DFT results

PBEsol gives nitrogen-site phosphorus (site 2 of 4) in Nb₄WCN₄ (space group No. 156) (1/16 substitution) a density of states within about 0.4 eV of the Fermi level of 0.235 states/eV per atom.